| Crystal | Symmetry | System | experiment | Theory | Remark | Result |
|---|---|---|---|---|---|---|
| ZrCuSiAs-type LaZnAsO | P4/nmm, No. 129 | temperature: 300 | - | Boltzmann equation in r2SCAN | - | mean lattice thermal conductivity at 300 K by the Boltzmann equation in r2SCAN 5.92 W/(m K); lattice thermal conductivity in r2SCAN at 300 K in the worst direction 3.06 W/(m K); ratio of the lattice thermal conductivity in r2SCAN at 300 K in the best direction to that in the worst 2.4; mean width of the phonons, as a share of their frequency, in r2SCAN at 300 K 2.0 %; share of the lattice thermal conductivity that is tunnelling between modes at 300 K by the Boltzmann equation in r2SCAN 2.38 % |
| aluminum silicide (Al3Si2) | R-3m, No. 166 | (0001) surface | - | DFT (r2SCAN) | - | surface energy 0.8 J/m² |
| Sc3ZrAu4 intermetallic | Im-3m, No. 229 | - | - | revTPSS | - | formation energy -0.7 eV per atom |
| HgTaHS2 | R3m, No. 160 | - | - | r2SCAN+rVV10 | - | formation energy -0.8 eV per atom |
| sodium magnesium boride (NaMgB4) | P6/mmm, No. 191 | spin-orbit: if heavy | - | anisotropic Eliashberg theory in r2SCAN | - | superconducting temperature by anisotropic Eliashberg theory in r2SCAN, with any correction for spin-orbit coupling 46.2 K |
| strontium terbium sulfide (SrTb2S4) | Pnma, No. 62 | - | band gap 2.88 eV (orthorhombic) | hybrid DFT (HSE06) | 4f levels left out | calculated band gap 2.6 eV |
| KBaPb2Hf2TiTaS12 | P1, No. 1 | - | - | DFT (r2SCAN) | - | density 5.68 g/cm³; energy above competing phases 88 meV/atom; cohesive energy 4.89 eV/atom |
| lanthanum gallium aluminum nitride (La2Ga3AlN6) | P1, No. 1 | - | - | DFT (r2SCAN) | - | formation energy -1.1 eV per atom |
| Ca3Mg6Si5 | P63/m | - | - | the study of doping limits (r2SCAN, against HSE06's band edges) | - | p-type doping limit above the valence-band top -0.26 eV; n-type doping limit below the conduction-band bottom -0.50 eV |
| Cu6TaNbTe8 | F-43m | temperature: 300 | - | Boltzmann equation in r2SCAN | - | mean lattice thermal conductivity at 300 K by the Boltzmann equation in r2SCAN 4.39 W/(m K); lattice thermal conductivity in its worst direction at 300 K by the Boltzmann equation in r2SCAN 4.39 W/(m K); ratio of the best direction's lattice thermal conductivity to the worst's at 300 K by the Boltzmann equation in r2SCAN 1.00; mean width of the phonons, as a share of their frequency, at 300 K by the Boltzmann equation in r2SCAN 1.13 %; share of the lattice thermal conductivity that is tunnelling between modes at 300 K by the Boltzmann equation in r2SCAN 1.55 % |
| cesium rubidium zirconium telluride (CsRbZrTe3) | P21/c, No. 14 | - | - | DFT (r2SCAN) | - | density 4.31 g/cm³; energy above competing phases 5 meV/atom; cohesive energy 3.58 eV/atom |
| potassium bismuth tantalum oxide (K8Bi3Ta5O24) | Pm-3m, No. 221 | - | - | DFT (r2SCAN) | - | net magnetic moment 0.0 μB per atom |
| indium tungsten oxide (InWO4) | Pmn21, No. 31 | spin-restricted | - | DFT (r2SCAN) | - | density 5.80 g/cm³; cohesive energy 5.66 eV/atom |
| Zn6Ge5SiAs12 | I-4 | wavelength: 630, thickness: 500, diameter: 5, bias: 0, gap: HSE06, bands: semilocal, hole mobility: 600 | - | a photodiode's simulation (drift-diffusion from r2SCAN and HSE06, with an input set by hand) | with an input set by hand | photodiode bandwidth 146.99 GHz; quantum efficiency at 630 nm 95 %; bandwidth-efficiency product 139.22 GHz; saturation current density 27251.7 A/cm² |
| magnesium cadmium sulfide (MgCdS2) | R3m, No. 160 | - | - | MPB, on r2SCAN with the gap of HSE06 | - | shortest wavelength at which a waveguide's dispersion is anomalous 741 nm |
| barium nickel fluoride (BaNiF6) | R-3m, No. 166 | element: F | - | an NMR calculation (GIPAW in PBEsol, calibrated on measured shifts) | - | mean shift of ¹⁹F -253 ppm |
| Ga4OSe4 | Amm2, No. 38 | - | - | Meep, on r2SCAN with the gap of HSE06 | - | wire-grid extinction ratio at 248 nm 44.9 dB; wire-grid transmittance at 248 nm 34 % |
| Y2NF3(100) slab | P-4m2, No. 115 | - | - | DFT (r2SCAN) | - | ionization potential 3.8 eV |
| gallium vanadium oxide (GaVO4) | Pc, No. 7 | - | - | DFT (r2SCAN) | - | shear modulus 11 GPa; Young's modulus 20 GPa |
| Cd4InGaAs2S4 | Cm, No. 8 | bands: hse06, direction: fastest, kelvin: 300, field: 100, length: 50 | - | ensemble Monte Carlo (on r2SCAN's valleys corrected by HSE06) | - | mean velocity of electrons over their first 50 nm at 100 kV/cm 3.76 10⁷ cm/s; electron mobility along the field by Monte Carlo 1500 cm²/(V s) |
| zincblende AlAs | - | temperature: 300 | thermal conductivity 0.8 W/(cm K), or 80 W/(m K) (300 K) | DFT (r2SCAN) | - | lattice thermal conductivity in its best direction at 300 K by the Boltzmann equation in r2SCAN 102.14 W/(m K); mean lattice thermal conductivity with one isotope of each element at 300 K by the Boltzmann equation in r2SCAN 102.14 W/(m K); share of the heat-carrying phonons' scattering that is by four-phonon collisions at 300 K by the Boltzmann equation in r2SCAN 17.8 %; free path beyond which half of the heat is carried at 300 K by the Boltzmann equation in r2SCAN 413.7 nm; lattice thermal conductivity along a at 300 K by the Boltzmann equation in r2SCAN 102.14 W/(m K); lattice thermal conductivity along b at 300 K by the Boltzmann equation in r2SCAN 102.14 W/(m K) |
| HfW2O8 | P-3m1 | - | - | hybrid DFT (HSE06) | - | calculated least direct gap 5.40 eV; density 5.81 g/cm³; energy above competing phases 11 meV/atom |
| Zr3B4N | R-3m | - | - | DFT (r2SCAN) | - | density 6.39 g/cm³; energy above competing phases 34 meV/atom; cohesive energy 7.08 eV/atom; states at Fermi level 0.20 per eV per atom |
| BaAg3Se3 | Cmcm | - | - | r2SCAN, for the best-conducting or the mean polarisation | - | energy of the lowest plasmon for the best-conducting or the mean polarisation 1.50 eV |